Computed values

crystal	symmetry	system	method	remark	result
baddeleyite-type hafnia	-	N interstitial defect, spin magnetic moments of 0 and 1 μB in charge states +3 and +2, respectively	HSE06	from an extrapolated curve; such barriers missed their lab check, and real ones can be far lower	classical barrier for electron capture at charge state +3 (configuration-coordinate diagram) 2.23 eV
IGZO	P2/m, monoclinic	O vacancy, cations ordered, O site, first shell of 1 Ga + 3 In with mean distance 2.15 Å, m_tot = 0 μB at q = +2 and 1 μB at q = +1, metastable (not lowest-energy) state at q = +1	DD-r2SCAN	one charge is never the lowest (negative U); from an extrapolated curve; such barriers missed their lab check, and real ones can be far lower	classical barrier for electron capture at charge state +2 (configuration-coordinate diagram) 0.02 eV; Marcus barrier for electron capture in charge state +2 0.02 eV; ΔEb for h⁺ capture (Marcus), initial charge state +1 1.54 eV
beta-silicon nitride	-	Ag replacing Si, spin magnetic moments of 3 and 2 μB in charge states 0 and -1, respectively	HSE06	from an extrapolated curve; such barriers missed their lab check, and real ones can be far lower	classical hole capture barrier at charge -1 from the configuration coordinate diagram 0.07 eV
silicon	-	H interstitial defect neighboring a substitutional Pt impurity, spin magnetic moments of 1 and 0 μB in charge states 0 and -1, respectively	HISS	the spin is unsure; the carrier changes its orbital on the way; from an extrapolated curve; such barriers missed their lab check, and real ones can be far lower	classical hole capture barrier at charge -1 from the configuration coordinate diagram 1.10 eV
4H-silicon carbide	-	Be replacing Si, Si_h site, net magnetic moment 2 μB when the charge is 0 and 1 μB when it is -1	DD-r2SCAN	the spin is unsure; the carrier changes its orbital on the way; from an extrapolated curve; such barriers missed their lab check, and real ones can be far lower	classical hole capture barrier at charge -1 from the configuration coordinate diagram 0.03 eV; ΔEb for h⁺ capture (Marcus), initial charge state -1 0.00 eV
gallium(III) nitride	-	Rh replacing Ga, spin magnetic moments of 2 and 3 μB in charge states 0 and -1, respectively	DD-r2SCAN	from an extrapolated curve; such barriers missed their lab check, and real ones can be far lower	classical hole capture barrier at charge -1 from the configuration coordinate diagram 0.89 eV
monoclinic zirconium dioxide	P2_1/c, monoclinic	Li replacing Zr, spin magnetic moments of 0 and 1 μB in charge states -1 and -2, respectively	HSE06	one charge is never the lowest (negative U); one vibration describes it poorly; from an extrapolated curve; such barriers missed their lab check, and real ones can be far lower	classical barrier for electron capture at charge state -1 (configuration-coordinate diagram) 0.09 eV; Marcus barrier for electron capture in charge state -1 0.01 eV
β-gallium(III) oxide	-	O vacancy neighboring the O vacancy, O sites: CN = 3 to Ga, d_avg = 1.87 Å, and CN = 3 to Ga, d_avg = 1.87 Å, M = 1 μB (q = +1), 0 μB (q = 0), metastable at q = +1	r²SCAN	one charge is never the lowest (negative U); such barriers missed their lab check, and real ones can be far lower	classical barrier for electron capture at charge state +1 (configuration-coordinate diagram) 0.09 eV; Marcus barrier for electron capture in charge state +1 0.16 eV